{"formula": "triclinic Zr2HfS5Te", "sg": "P1", "xc": "rev-vdW-DF2", "cell volume per atom [Å³/atom]": 24.1}